Simulation summary

* freestanding (111)-oriented Hf0.5Zr0.5O2 thin film 10 cation layers thick, cut from the ferroelectric orthorhombic Pca2_1 phase, bare faces, alternately stacked Hf and Zr planes, polar direction parallel to c: r2SCAN+rVV10 (remark: not checked against measurements) mean bond length in cation plane 7 from the P+ surface 2.131 Å, mean bond length in cation plane 8 from the P+ surface 2.130 Å, mean bond length in cation plane 9 from the P+ surface 2.132 Å, mean bond length in cation plane 10 from the P+ surface 2.115 Å